## GeN8Si4Sn (space group Pm, No. 6)
GFN1-xTB (tight binding) results
isotropic shear modulus μ (Hill approximation): 66.70 GPa
Hill-averaged Young's modulus: 173.8 GPa
Poisson's ratio (Hill): 0.303
Vickers hardness HV from an empirical formula: 10.07 GPa
aggregate compressional wave velocity VP: 7.474 km/s

## YSc3P4 (space group R-3m)
PET-OMAD-S (machine-learned potential) results
isotropic shear modulus μ (Hill approximation): 62.34 GPa
Hill-averaged Young's modulus: 152.3 GPa
elastic constant C11: 168.6 GPa
elastic constant C12: 42.97 GPa
elastic constant C13: 60.73 GPa
elastic constant C33: 153.5 GPa

## LaOPZn (space group P4/nmm, No. 129)
PBE results
isotropic shear modulus μ (Hill approximation): 39.81 GPa
Hill-averaged Young's modulus: 101.1 GPa
elastic constant C11: 166.9 GPa
elastic constant C12: 37.59 GPa
elastic constant C13: 41.74 GPa

## Cd2Hg2S3Se (space group P3m1, No. 156)
PBE results
isotropic shear modulus μ (Hill approximation): 15.37 GPa
Hill-averaged Young's modulus: 41.76 GPa
elastic constant C11: 71.34 GPa
elastic constant C12: 42.36 GPa
elastic constant C13: 33.63 GPa
elastic constant C33: 80.89 GPa